When GaAl5P4As2 (Cm) ((001) plane strained biaxially by +2%, remaining dimensions unchanged) is calculated with r²SCAN, the mean nearest-neighbour distance is 2.410 angstrom, the shortest P–X distance (X in the first shell) is 2.386 angstrom and the maximum distance from P to its first-shell neighbors is 2.435 angstrom.
We ran rigid-ion Morse (force field) on aluminium titanate (Pnnm) (20 GPa) and found that its mean atomic volume is 10.4 Å^3/atom.
We ran HSE06 on YRu (R-3m) (remark: without LO-TO splitting) and found that its highest phonon wavenumber at q = 0 (without LO–TO splitting) is 181 cm^-1.
We ran PET-OMAD-S (machine-learned potential) on Cd3Zn5S4Se4 (P3m1) and found that its polycrystalline shear modulus in the Voigt-Reuss-Hill approximation is 23.29 GPa, its Hill-averaged Young's modulus is 62.09 GPa, its elastic tensor component C11 is 92.23 GPa, its elastic tensor component C12 is 47.17 GPa, its elastic tensor component C13 is 40.82 GPa and its elastic tensor component C33 is 117.8 GPa.
We ran HSE12 on ordered InAs0.875Sb0.125 (P-4m2) and found that its mean atomic volume is 29.0 Å^3/atom.
When Ba3LaTa4Ir4 (I4mm) is calculated with PET-MAD-S 1.6 (machine-learned potential), the mean atomic volume is 27.0 Å^3/atom.
We ran LAK on KNbO3 (Pm-3m) (at 8 GPa) and found that its calculated band gap is 2.09 eV.
When Co3NiCu2 (Amm2) is calculated with PBEsol, the lattice parameter a is 3.513 angstrom, the b-axis lattice constant is 3.504 angstrom, the cell parameter along the c axis is 10.46 angstrom, the ρ_calc is 9.347 g/cm3 and the mean nearest-neighbour distance is 2.436 angstrom.